r²SCAN with HSE06 band edges predicts that the point defect H_i in Sn3In4O12 (P1, #1) has an E(+/0) - E_VBM of 2.74 eV and an E_CBM - E(+/0) of 0.01 eV.
r²SCAN gives Mn on Ga's site next to a vacancy of N in wurtzite GaN (P63mc) an E(3+/2+) - E_VBM of -0.14 eV, an E(2+/+) - E_VBM of 0.15 eV, an E(+/0) - E_VBM of 0.60 eV and an E(0/−) - E_VBM of 2.31 eV.
DD-RSH-CAM gives the point defect Si_Al in Al2Ag2Te3Se (C2, #5) (remark: further charges may be stable) an E(+/−) - E_VBM of 1.79 eV and an E_CBM - E(+/−) of 0.68 eV.
HSE predicts that interstitial Cu in monoclinic HfO2 (P21/c) has an E(3+/2+) - E_VBM of 0.58 eV, an E_CBM - E(3+/2+) of 5.10 eV, an E(2+/+) - E_VBM of 2.40 eV, an E_CBM - E(2+/+) of 3.28 eV, an E(+/−) - E_VBM of 4.85 eV and an E_CBM - E(+/−) of 0.84 eV.
r²SCAN with HSE06 band edges gives the point defect Zr_La in La2Se3O9 (Pnma, #62) an E(+/−) - E_VBM of 2.84 eV, an E_CBM - E(+/−) of 2.21 eV, an E(−/3−) - E_VBM of 3.80 eV and an E_CBM - E(−/3−) of 1.25 eV.
r²SCAN with HSE06 band edges predicts that the point defect Si_Al in grossite Al4CaO7 (8f (0.16, 0.09, 0.8)) (remark: further charges may be stable) has an E(+/−) - E_VBM of 5.66 eV and an E_CBM - E(+/−) of 0.17 eV.
r²SCAN with HSE06 band edges gives O on Br's site in TbBi2O4Br (P4/mmm) (remark: further charges may be stable; 4f levels left out) an E(+/−) - E_VBM of 0.83 eV and an E_CBM - E(+/−) of 1.45 eV.
HSE gives the point defect Li_Mg in normal spinel TiMg2O4 (Fd-3m, #227) (remark: further charges may be stable) an E(0/−) - E_VBM of 0.93 eV and an E_CBM - E(0/−) of 5.37 eV.
r²SCAN with HSE06 band edges predicts that the point defect V_S in ScCuS2 (P3m1, #156) (Wyckoff 1c, x = 2/3, y = 1/3, z = 0.14) (remark: further charges may be stable) has an E(2+/0) - E_VBM of 0.66 eV and an E_CBM - E(2+/0) of 1.23 eV.
r²SCAN with HSE06 band edges predicts that the point defect H_i in LiNbO3-type TaLiO3 has an E(+/−) - E_VBM of 4.58 eV and an E_CBM - E(+/−) of 0.81 eV.
HSE gives the point defect Si_Ga in GaInZnO4 (R3m, #160) (remark: further charges may be stable) an E(+/0) - E_VBM of 3.00 eV and an E_CBM - E(+/0) of 0.03 eV.
HSE gives the point defect In_Ba in In2BaSe4 (Fddd, #70) (8a site at (0.12, 0.12, 0.12)) an E(+/0) - E_VBM of 1.10 eV, an E_CBM - E(+/0) of 1.57 eV, an E(0/−) - E_VBM of 1.29 eV and an E_CBM - E(0/−) of 1.38 eV.